Calculated properties

formula  symmetry  case  functional  result
PdSe2F  C2221  +1% uniaxial strain along [100]  MACE-MPA-0 (machine-learned potential)  E_strained − E_unstrained 0.152 meV atom⁻¹; uniaxial stress σ (positive in tension) 0.239 GPa
rhombohedral BiAlO₃  No. 161  biaxially strained by +1.6% in the (112̄0) plane  DFT (PBEsol)  E_strained − E_unstrained 4.563 meV atom⁻¹; average of the two in-plane principal stresses (tension taken as positive) 4.034 GPa
ZnGa₂SiAs₄  No. 121  biaxially strained by +1% in the (100) plane  r2SCAN meta-GGA  E_strained − E_unstrained 1.716 meV atom⁻¹; average of the two in-plane principal stresses (tension taken as positive) 1.227 GPa
pyrite-type lead dioxide  -  shear strain of +4.5% between the [110] and [001] directions  DFT-LDA  E_strained − E_unstrained 6.491 meV atom⁻¹; tangential stress 3.798 GPa
Be₂Mg₂Se₃Te  No. 160  uniaxial [11̄00] strain of -1%  DFT-LDA  E_strained − E_unstrained 0.486 meV atom⁻¹; uniaxial stress σ (positive in tension) -0.685 GPa
3R-indium monoselenide  -  (0001) in-plane biaxial strain of +2.4%, no out-of-plane cell relaxation  DFT-LDA  E_strained − E_unstrained 9.245 meV atom⁻¹; average of the two in-plane principal stresses (tension taken as positive) 2.077 GPa
Au₃Sn₆BiSb₂ (gold tin bismuth antimonide)  No. 12  uniaxial [001] strain of +0.75%  PET-OMat-S (machine-learned potential)  E_strained − E_unstrained 0.264 meV atom⁻¹; uniaxial stress σ (positive in tension) 0.427 GPa
CdZn₂STe₂  No. 119  uniaxial [001] strain of +3%  vdW-DF-C09  E_strained − E_unstrained 2.607 meV atom⁻¹; uniaxial stress σ (positive in tension) 1.075 GPa